hydroxylated α-Al2O3(0001), with 15.3 bridging OH per nm², C atom (in C8H11O2Si; bonded to H and 2 C; one of 5 alike) of the adsorbed product of the step O-H* + SiPh(OMe)3 → O-SiPh(OMe)2* + MeOH, coverage 0.73 per nm² | r2SCAN on r2SCAN+rVV10 geometries (remark: the product may have lower forms) | Bader atomic charge q(C) in the electronic ground state: -0.01 e | final-state Bader charge of C, including the core-hole charge: -1.24 e | core-hole-induced increase in the adsorbate's Bader electron count (overestimates CT): 0.11 | spread of the C 1s initial-state shifts across like atoms (highest minus lowest): 0.13 eV
β-Si$_3$N$_4$(0001) surface with 6.0 NH$_2$ groups and 6.0 NH groups per nm², etch step (*N)2(*NH)SiBr + H2O(g) → (*N)2SiBr(OH)···*NH2 (H2O adding across the Si-N back bond (to *NH)), cell area 1.50 nm² | rev-vdW-DF2//r2SCAN+rVV10 (remark: not checked against measurements; other bonds change too; the product isn't quite the equation's) | reaction energy from separated reactants to product: -1.05 eV
a 5-atom Pt cluster on bare monoclinic HfO2(-111), lowest form found, unreacted with the surface | r2SCAN+rVV10 (remark: this method missed its lab check) | formation energy per atom relative to the bulk metal: 1.64 eV | E$_b$ = (E$_{slab}$ + n E$_{atom}$ − E$_{cluster}$/slab)/n: 4.47 eV | E_3 + E_2 − E$_N$ (adsorbed clusters, N the total number of atoms): 1.89 eV
Al(iPr-amd)(C$_2$H$_5$)(ads) on NiAl(110) (Al/Ni surface plane), iPr-amd: N,N'-diisopropylacetamidinate | RPBE//rev-vdW-DF2 (remark: the same calculation in rev-vdW-DF2 missed its lab check) | formation energy w.r.t. Al(s) + CH$_4$(g) + NH$_3$(g) + H$_2$(g): 9.18 eV
Cu_W in a-W$_{36}$Si$_{14}$N$_{50}$, average over sites | PBEsol on r2SCAN geometries (remark: not checked against measurements; a learned potential made the glass; the glass settled further at some sites) | substitution energy with bulk Cu and bulk W as reference states: 0.45 eV
low-density a-InGaZnO$_4$ (ρ = 5.53 g/cm³), Ga atom (bonded to 4 O; 2.93 Å from the defect) at interstitial H (charge -1; as a hydroxyl; nearest metals Zn at 2.6 Å, In at 2.8 Å, Ga at 2.9 Å, Ga at 2.9 Å and In at 3.1 Å) | DFT-r2SCAN (remark: such values missed their lab check; a learned potential made the glass; it may ionize in a larger cell; metals trap two of the electrons, and in HSE06 such forms are almost never as stable as charge +1) | ⁷¹Ga C_Q: -24.6 MHz | EFG asymmetry parameter η: 0.08
clean Ru(0001) surface, reaction [C6H6N]* + Ru(C6H6)(chd) → [C6H6N]Ru(C6H6)* + chd (Ru(C6H6)(chd) = (benzene)(1,3-cyclohexadiene)ruthenium) at a full inhibitor layer of aniline (bound by aniline → C6H6N* + ½ H2; 1.9 per nm²), 1.57 nm² supercell, gas pressure 10 Pa | transition-state theory on rev-vdW-DF2//r2SCAN+rVV10 (remark: not checked against measurements; a spectator ligand has slipped on or left its metal; from a constrained structure, not a true saddle; the true top may be higher; with estimated vibrations) | log10 of the net rate per site in s⁻¹ at 150 °C, ignoring competing reactions: -8.0 | log10 of the net rate per site in s⁻¹ at 250 °C, ignoring competing reactions: -6.7 | log10 of the net rate per site in s⁻¹ at 350 °C, ignoring competing reactions: -5.8
the gas-phase dissociative electron attachment e⁻ + HiPr-amd → (CH3)2CHNHC(CH3)NC(CH3)2⁻ + H, parent molecule: N,N'-diisopropylacetamidine | B2GP-PLYP-D3(BJ)//ωB97X-D3(BJ) (remark: not checked against measurements) | thermochemical onset at 0 K: 3.59 eV
Si(100)-(2×1) slab fully H-capped at the dimers, one H per dimer atom, etch step (*Si)2SiF2 + HF(g) + HF(g) → (*Si)SiF3 + *SiH + HF(g) (HF breaking the Si-Si back bond, with a second HF as the proton's relay; once the site has reacted with 1 HF), 1.18 nm² supercell | ωB97M-V//r2SCAN+rVV10 (remark: not checked against measurements) | ΔE$_{co}$-ads of the two molecules prior to reaction (negative means binding): -0.65 eV
amorphous 3:1:1 indium-gallium-zinc oxide, O atom (bonded to 1 Ga and 2 Zn; 2.73 Å from the defect) at an O vacancy holding one H (charge +1; as H on metal; the missing O was bonded to 1 In and 3 Zn; nearest metals In at 2.0 Å, Zn at 2.1 Å, Zn at 2.2 Å, Zn at 2.7 Å and Zn at 3.2 Å) | HSE06 on r2SCAN geometries (remark: such values missed their lab check; a learned potential made the glass; the sign means little, as η is near 1) | ¹⁷O quadrupole coupling constant (C_Q): -4.39 MHz
interstitial O in a stack of orthorhombic Hf0.5Zr0.5O2 between W(001) electrodes, 2.9 Å inside the electrode from interface 1, 7.5×10¹³ per cm² | LAK (remark: one site in one model) | charge state of the O atom by Bader charge partitioning: -1.36 e
A-type La$_2$O$_3$, substitutional manganese on the lanthanum site, spin-polarized, total moment 1 μB at charge state +3 and 2 μB at charge state +2 | DFT-r2SCAN (remark: the spin is unsure; may be a broken-symmetry spin state; one charge would lose its carrier to a band; the host also self-traps holes; such energies were too low in their lab check) | vertical photoionization energy for hole emission from charge state +3: 0.56 eV